DFT results

[DFT-r2SCAN] BiIrO4 (C2/c): elastic constant (C44) = 108 GPa, elastic constant (C55) = 75.6 GPa, elastic constant (C66) = 64.3 GPa, elastic constant (C15) = -23.7 GPa, elastic constant (C25) = -4.5 GPa, elastic constant (C35) = -47.4 GPa